Within ωB97X-D3(BJ), the gas-phase silylation Al(C2H5)3 + Si2H6 → Al(C2H5)2(SiH3) + SiH3CH2CH3 is found to have a d(Al–Si) of the new bond in the first product of 2.45 Å, a MBO(Al–Si) for the new bond in the first product of 0.93, a Hirshfeld charge q(Al) in the first product of 0.49 e, an interatomic distance R(Si-C) of the newly created bond in the second product of 1.87 Å, a Mayer bond order (MBO) of the newly formed Si–C bond in the second product of 1.06 and a Hirshfeld charge of the silicon atom in the second product of 0.30 e.
the reaction AlH(CH3)2(g) + SiH2Cl2(g) → Al(SiHCl2)(CH3)2(g) + H2(g) was studied in ωB97X-D3(BJ), where its d(Al–Si) of the new bond in the first product equals 2.44 Å, its MBO(Al–Si) for the new bond in the first product equals 0.80, its Hirshfeld charge q(Al) in the first product equals 0.51 e, its length of the new H-H bond in the second product equals 0.76 Å and its MBO(H–H) for the new bond in product 2 equals 1.00.
gaseous Al(SiH3)3⁻ (doublet, anion of: tris(silyl)aluminium) was studied in ωB97X-D3(BJ), where its aluminum–silicon distance (centre to ligand) equals 2.451 Å and its angle between two Al–Si bonds equals 111 °.
Within ωB97X-D3(BJ), the gas-phase silylation Al(CH3)2Cl + SiHCl3 → Al(SiCl3)(CH3)Cl + CH4 is found to have a d(Al–Si) of the new bond in the first product of 2.43 Å, a MBO(Al–Si) for the new bond in the first product of 0.83, a Hirshfeld charge q(Al) in the first product of 0.49 e, an interatomic distance R(H-C) of the newly created bond in the second product of 1.10 Å and a Mayer bond order (MBO) of the newly formed H–C bond in the second product of 1.00.